Calculated properties

We ran DFT-r2SCAN on the (100) surface of Cu3N [Pm-3m] (ending in half a plane of Cu over Cu2N) and found that its tensile surface stress averaged over directions is 1.6 N/m. When a (100) slab of cubic Y$_6$Pt$_{13}$Al$_4$ intermetallic [Im$\bar{3}$m, no. 229] (terminated by Y$_4$Pt$_5$ over 4 Pt) is calculated with DFT-r2SCAN, the work function is 3.55 eV. We ran DFT-r2SCAN on the (100) surface of Ba2PdPtIn4 [Amm2] (ending in half a plane of In over In and BaPt and, on the other side, ending in half a plane of In over BaPd) and found that its mean surface energy is 0.84 J/m² and its mean tensile surface stress averaged over directions is 0.5 N/m. We ran PBE0 on the (Y$_{\mathrm{Hf}}$ + Y$_{\mathrm{Hf}}$) complex in monoclinic HfO$_2$ and found that its binding energy (positive if they attract) (Y_Hf(0) + Y_Hf(0) → Y_Hf–Y_Hf(0)) is 0.33 eV, its binding energy (positive if they attract) (Y_Hf(-1) + Y_Hf(0) → Y_Hf–Y_Hf(-1)) is 0.14 eV and its binding energy (positive if they attract) (Y_Hf(-1) + Y_Hf(-1) → Y_Hf–Y_Hf(-2)) is -0.19 eV. When Be on B's site in Na2BeB2O5 [C2/c] is calculated with r2SCAN with HSE06 band edges (remark: further charges may be stable), the emission width at 300 K (electron capture at charge 0) is 0.92 eV. When a (20$\bar{1}$) slab of monoclinic chromium titanium selenide (CrTi$_2$Se$_6$) [C2/m, no. 12] (terminated by 3 Se over CrTi$_2$) is calculated with r2SCAN+rVV10, the surface energy is 0.16 J/m². We ran DFT-r2SCAN on the (100) surface of Ca2NiSn6 [Amm2] (ending in Ca2Sn2 over NiSn4) and found that its work function is 3.20 eV. We ran DFT-r2SCAN on a L12 GaFe$_3$(110) slab (terminated by a half layer of Fe over FeGa) and found that its surface energy is 2.28 J/m². When the La$_{\mathrm{Ba}}$ defect in double perovskite YBa$_2$SbO$_6$ is calculated with r2SCAN with HSE06 band edges, the zero phonon line (hole capture at charge -1) is 4.05 eV, the relaxation energy (hole capture at charge -1) is 1.31 eV, the mean phonon energy (hole capture at charge -1) is 61 meV, the lower bound on the Huang Rhys factor (hole capture at charge -1) is 21.6, the classical barrier to nonradiative capture (hole capture at charge -1) is 1.43 eV and the emission peak if radiative (hole capture at charge -1) is 2.74 eV. When interstitial Sb in GaAl4Sb5 [Imm2] is calculated with r2SCAN+rVV10 with HSE06 band edges, the zero phonon line (electron capture at charge 0) is 0.80 eV, the relaxation energy (electron capture at charge 0) is 0.13 eV, the mean phonon energy (electron capture at charge 0) is 24 meV, the lower bound on the Huang Rhys factor (electron capture at charge 0) is 5.2, the classical barrier to nonradiative capture (electron capture at charge 0) is 0.90 eV and the emission peak if radiative (electron capture at charge 0) is 0.67 eV. We ran DFT-r2SCAN on B on Ga's site next to O on As's site in zinc-blende GaAs [F-43m] and found that its metastable transition level above valence band (+1/0) is 0.69 eV, its metastable transition level above valence band (0/-1) is 0.23 eV and its metastable transition level above valence band (-1/-2) is 0.92 eV. When an anti-K2NiF4-type Ba$_4$Sb$_2$O(103) slab (terminated by a half layer of Ba over Sb, from the bulk band edges) is calculated with r2SCAN+rVV10, the ionization energy is 2.00 eV.